First-principles data

Crystal, Symmetry, System, Theory, Rigid-body separation energy E_sep at a crack opening of 0.25 Å [J/m2], Rigid-body separation energy E_sep at a crack opening of 0.45 Å [J/m2], Rigid-body separation energy E_sep at a crack opening of 0.65 Å [J/m2], Rigid-body separation energy E_sep at a crack opening of 0.9 Å [J/m2], Rigid-body separation energy E_sep at a crack opening of 1.4 Å [J/m2], Rigid-body separation energy E_sep at a crack opening of 2.2 Å [J/m2]
cubic Ir, Fm3̄m, "(111) cleavage with H occupying interstitial sites on the fracture plane, 5.21 H per nm² or 1 per 3 primitive cells of the plane, neutral cell, cut between atomic planes 2.22 Å apart", r²SCAN, 0.457, 1.126, 1.781, 2.447, 3.255, 3.735